DFT results

[LAK on r²SCAN geometries] P-4m2 InAlP2 doped with 1.4×10^21 cm^-3 Si on P sites (6.25% substitution), long-range-ordered alloy, regularly spaced neutral dopants, constrained to the pristine r2SCAN cell, no SO coupling (remark: the same calculation in HSE06 missed its lab check): Drude effective mass for an equal density of holes in the rigid bands of the undoped host = 0.733 m_0, bare plasma energy for the same number of holes in the rigid bands of the undoped host = 1.60 eV
[r²SCAN ΔSCF on r²SCAN+rVV10 geometries] hydroxylated monoclinic ZrO2 (-111) facet with 4.5 μ-OH groups per nm², O atom (in C6H17HfN2O; bonded to H and Hf, and to Zr of the surface) of the adsorbed product of the step O-Hf(NEtMe)3* + H2O → O-Hf(NEtMe)2(OH)* + HNEtMe (earlier: Hf(NEtMe)4 binds at O-H and loses NEtMe as HNEtMe), adsorbed at an areal density of 0.75/nm² (remark: its lab check passed, but had no case like this; the product may have lower forms): O 1s binding energy (referenced to the vacuum level of the adsorbate-free surface, calibrated to one measured line) = 536.78 eV, O 1s relative binding energy (substrate line set to zero) = 2.12 eV, O 1s initial-state shift vs. the substrate line = 0.96 eV, O 1s core-level shift from the substrate line (final-state part only) = 1.16 eV
[ωB97X-D3(BJ)] gas-phase protolysis TiH(CH3)Cp2 + H2 → TiH2Cp2 + CH4: distance between the Ti and C atoms of the reacting bond in the first reactant = 2.14 Å, Mayer bond order (MBO) of the reactive Ti–C bond in the first reactant = 1.08, Hirshfeld charge of Ti in the first reactant = 0.29 e, second-reactant H-H bond length for the bond that reacts = 0.76 Å, Mayer bond order of the reacting H–H bond in the second reactant = 1.00
[HSE06 ΔSCF on r²SCAN+rVV10 geometries] amorphous Si2N2O with 1.7 NH2, 3.4 OH and 3.4 NH per nm², C atom (bonded to 3 H and C) of intact adsorbed butanal, coverage 0.85 per nm² (remark: its lab check passed, but had no case like this; one small patch, and a learned potential made the glass; the surface is metastable, as it has a lower form): C 1s binding energy (referenced to the vacuum level of the adsorbate-free surface, calibrated to one measured line) = 289.95 eV
[HSE06] N on O's site with added F near the interface of amorphous SiO2 on amorphous InGaZnO4, 3.0 Å into the amorphous InGaZnO4 from interface 1 (remark: one site in one model; includes a wider rearrangement of the stack; an unsure charge correction; its depth differs with its charge; not checked against measurements): F binding energy at fixed charge state q = +6 (free-atom reference, positive = bound) = 3.33 eV, F binding energy at fixed charge state q = +5 (free-atom reference, positive = bound) = 0.55 eV, F binding energy at fixed charge state q = +4 (free-atom reference, positive = bound) = 4.97 eV, F binding energy at fixed charge state q = +3 (free-atom reference, positive = bound) = 3.78 eV, F binding energy at fixed charge state q = +2 (free-atom reference, positive = bound) = 4.43 eV, binding energy Eb referenced to an isolated F atom, positive for a bound state, for the Fermi level at the valence band maximum of amorphous InGaZnO4 = 1.59 eV
[ωB97M-V with measured sublimation enthalpies and rev-vdW-DF2's formation energy of the solid] reaction NiCp(NO)(g) + 5/2 [AlH(CH3)2]2(g) → NiAl(s) + AlCp(g) + 3 Al(CH3)3(g) + HCHO(g) + 3 H2(g) + 1/2 N2(g) (remark: this method missed its lab check): heat of reaction at 298 K (ΔH) = -1.53 eV
[optB88-vdW on rev-vdW-DF2 geometries] unpassivated θ-TaN(0001), Ta-terminated, ordered monolayer of the carboxylic acid C19H38O2 (R-COOH → RCOO* + ½ H2, R = octadecyl), molecular coverage 4.48 nm⁻², 1 per periodic cell (remark: not checked against measurements; noisy by about 0.05 eV): Φ_bare = 5.27 eV
[DD-r²SCAN] low quartz (SiO2), C–vacancy complex (C_Si–Vac_O), total spin moment of 0 μB in the -2 charge state and 1 μB in the -3 charge state, with a metastable structure in the -2 charge state (remark: it has rearranged away from the named sites; an unsure charge correction): (2−/3−) level relative to the valence band maximum = 9.22 eV, (2−/3−) level's depth below the conduction band minimum = 1.36 eV
[r²SCAN+rVV10 with HSE06 band edges + a hydrogenic model with r²SCAN's band mass] CdI2-type HfS2, Ag interstitial (remark: a lower state may be missing; less sure for a partly filled d or f shell): (+/0) level relative to the valence band maximum = 1.83 eV, (+/0) level's depth below the conduction band minimum = 0.02 eV
[r²SCAN+rVV10] hydroxylated HfO2(-111) of the monoclinic phase, with 2.3 terminal and 2.3 bridging OH groups per nm², reaction O-H* + O-SiH2(NEt2)* → (O)2SiH2* + HNEt2 (later ligand exchange; following O-H* + SiH2(NEt2)2 → O-SiH2(NEt2)* + HNEt2; the grafted Si is bonded to one O of the surface), 1.31 nm² supercell (remark: other bonds change too; charges from the smooth valence density): Bader charge on the reacting Hf atom in the transition state = 2.62 e, Bader charge on the reacting H atom in the transition state = 0.58 e, Bader charge on the reacting Si atom in the transition state = 2.96 e, Bader charge on the reacting N atom in the transition state = -1.41 e
[ωB97M-V/SMD//B3LYP-D4] the second intermediate in the aqueous cleavage of the Si-Si bond of SiF2-Si on an edge of a ten-atom cage cut from silicon and capped with H, as on a (100) face (a cluster model of silicon) by HF with H3O⁺, 3 further explicit waters, etchant at 1 mol/L, its parts already together, associative path; at this point: with the bond broken and a new group on the center: Wiberg index of the scissile Si–Si bond to the leaving group = 0.06, net atomic charge of the silicon centre from intrinsic atomic orbitals = 1.67 e, leaving-silicon IAO charge = -0.40 e
[HSE06] ZrHfO4 (Pc), La–N complex (La_Hf–N_O), polar orthorhombic phase, Hf and Zr in alternate (001) planes, charge +1, spin 1/2, on the O site with 2 Hf and 2 Zr at a mean 2.19 Å, about C1 symmetry, nucleus: Zr with 7 O at 2.00 to 2.38 Å and 1 N at 2.15 Å, 2.15 Å from the atom with the most spin (remark: this charge is never the stable one; the isotropic part lacks core polarization): ⁹¹Zr dipolar hyperfine term T (A∥ = a_iso + 2T) = -0.48 MHz
[r²SCAN + transition-state theory with a kT/h prefactor] SiO2 on Si0.5Ge0.5(001) strained to Si, Si dangling bond (backed by two Si and one Ge, a model of the Pb1 centre) near the interface, 1.0 Å into the Si0.5Ge0.5 from interface 1, total charge -1, reaction: Si-H → bare Si + H in a nearby bond (remark: one path at one site in one model; the bonds that change differ from those named; the same calculation in HSE06 missed its lab check): log10 of the reverse-reaction rate per second with zero-point vibrational energy correction, 125 °C = 10.5, log10 of the reverse-reaction rate per second with zero-point vibrational energy correction, 400 °C = 11.7
[r²SCAN ΔSCF on r²SCAN+rVV10 geometries] bare W(110), C atom (in C2H6In; bonded to 3 H and In; one of 2 alike) of the adsorbed product of the step InMe3 → InMe2* + Me*, coverage 0.88 per nm² (remark: its lab check passed, but had no case like this; the product may have lower forms): EB(C 1s) (EF = 0, calibrated to one experimental line) = 282.93 eV
[r²SCAN molecular dynamics] AlN(10-10) with every top-layer Al capped by one F and every top-layer N capped by one H, recoil ejection of AlF from the surface, one run with AlF recoiling as a unit at an initial 14.74 eV along the outward normal, bound to the surface by 3 Al–N bonds, its Al starting 1.56 Å below the uppermost atom, 0.93 nm² supercell at 0 K: magnetisation integrated within the AlF group's atomic spheres at t = 86.9 fs = 0.18 μ_B, magnetisation integrated within the AlF group's atomic spheres at t = 116.44 fs = 0.06 μ_B
[r²SCAN] HfSiO4 (I41/amd), N migration by the interstitial mechanism, path: the lowest for long-range travel, charge +3 (remark: not checked against measurements): migration barrier at a hydrostatic volumetric strain of -1.5% = 2.467 eV, migration barrier at a hydrostatic volumetric strain of +1.5% = 2.382 eV, activation energy for migration under -2% biaxial strain in the (001) plane = 2.400 eV, activation energy for migration under +2% biaxial strain in the (001) plane = 2.464 eV, Em under [100] uniaxial stress at -1% strain (most favourable orientation) = 2.384 eV, Em under [100] uniaxial stress at +1% strain (most favourable orientation) = 2.397 eV